| Compound | Symmetry | Method | V/N [A^3/atom] |
|---|---|---|---|
| BeZnSeTe | P2221 | DFT-HSE06 | 22.7 |